First-principles data

Neutral Va$_{\mathrm{Co}}$ in Ti$_{5}$Co$_{3}$ (P6$_{3}$/mcm) (titanium-rich, 32 atoms/cell) was studied in SOGGA (remark: doubtful: it includes the strain energy of another functional's geometry), where its defect formation energy equals 1.23 eV.
Neutral Ar$_{\mathrm{i}}$ in K$_{3}$BP$_{2}$ (C2/c) (24-atom host supercell, chemical potentials taken from the elemental phases) was studied in HSE06 hybrid DFT, where its defect formation energy equals 1.15 eV.
Bi substituting for Te (next to 2 Cd and 2 Hg) in Cd5Hg3Se6Te2 (P1) (1 in 4) was studied in TM (remark: doubtful: it includes the strain energy of another functional's geometry), where its substitution energy E$_{sub}$ equals 1.58 eV.
Within DFT (PBEsol), neutral Ru$_{\mathrm{Y}}$ (14-fold site) in Y$_{4}$RuPt$_{3}$ (P4/mmm) (periodic cell with 32 atoms) is found to have a mean density of states in a window of roughly ±0.4 eV centred on E$_{F}$ of 0.647 states/eV per atom.
A neutral Te vacancy (next to 4 Zn) in MgZn3S3Te (P3m1) (48-atom cell) was studied in r2SCAN meta-GGA, where its calculated widest gap in the density of states around E$_{F}$ equals 0.572 eV and its calculated HOMO-LUMO gap equals 0.572 eV.
Within HSE06 hybrid DFT, VAlF$_{5}$ (Immm) is found to have a calculated band gap of 4.35 eV.
The (001) surface of V$_{3}$Ru (Cmcm) (6.3 Å thick layer) was studied in r2SCAN+SOC, where its surface energy per unit area equals 3.12 J m⁻².
Sr$_{\mathrm{K}}$ (next to 6 Cl) in K$_{5}$AuCl$_{4}$ (C2/m) (on 1 of 25 sublattice sites) was studied in PBEsol+D3 (remark: doubtful), where its cell spin magnetic moment equals 0.499 μ_B and its max. atomic spin moment m$_{s}$ equals 0.038 μ_B.
Within HSE06 hybrid DFT, neutral Va$_{\mathrm{Ba}}$ (14-fold site) in Ba$_{4}$CaInAl$_{5}$ (P-6m2) (periodic cell with 44 atoms) is found to have a mean density of states in a window of roughly ±0.4 eV centred on E$_{F}$ of 0.507 states/eV per atom.
Within PET-OMAD-S (machine-learned potential), neutral C$_{\mathrm{i}}$ in SnGe$_{14}$C (P3m1) (48-atom host supercell, chemical potentials taken from the elemental phases) is found to have a defect formation energy of 0.37 eV.
Within r2SCAN+rVV10, Ti$_{\mathrm{Mo}}$ in WMoRuNi (Pmm2) (on 1 of 8 sublattice sites) is found to have a substitution energy E$_{sub}$ of -0.82 eV.
In substituting for Ni (6-fold site) in Ni2Mo3O8 (P63mc) (1 in 4) was studied in r2SCAN meta-GGA (remark: doubtful: the cells may differ in a second way, such as a distortion that only some of them made, so their differences needn't come from the stated change), where its unit-cell parameter a equals 5.733 Å, its lattice constant c equals 10.36 Å, its ⟨d⟩ from the doped site to its 6 NNs equals 2.204 Å and its ΔV$_{atom}$/V$_{atom}$ equals 4.791 %.